Calculated properties

[r²SCAN] Sc₃SbPO (No. 11): plasma frequency ωp = 2.20 eV, RMS Fermi velocity = 3.17 ×10⁵ m/s, ρ·λ = 34.1 ×10⁻¹⁶ Ω m², lowest plasma frequency ωp = 1.62 eV, largest principal plasma frequency = 2.53 eV, ρλ product along the best axis = 27.1 ×10⁻¹⁶ Ω m²
[r²SCAN+rVV10] Ti₄FeTe₈ (No. 12): atomic volume = 25.2 Å3/atom
[HSE06] Bi₂Cs₃Br₉ (No. 164): calculated band gap = 3.13 eV; vs lab value: band gap 2.59 eV (undoped)
[r²SCAN] cubic antiperovskite PbCa₃O: density-of-states mass of conduction electrons = 0.24 m_0, effective density of states for electrons at room temperature = 2.9e+18 cm⁻³, energy offset of the second conduction band from the first = 0.00 eV, hole effective mass = 0.091 m_0, density of states effective mass of holes = 0.27 m_0, valence-band effective DOS at room temperature = 3.6e+18 cm⁻³